Simulation summary

Crystal	Case	Theory	Remark	Oxygen-17 quadrupolar coupling C_Q [MHz]
amorphous InGaZnO_x (In/Ga/Zn molar ratio 4/1/1)	O atom (bonded to 3 In and 1 Ga at 1.87 to 2.41 Å), defect-free, quenched sample 6	LAK on r²SCAN geometries	such values missed their lab check; a learned potential made the glass	3.13